crystal & space group & theory & theoretical VBM–CBM gap [eV] \\
\hline
BiScSe3 & P21/m & HSE & 1.54 \\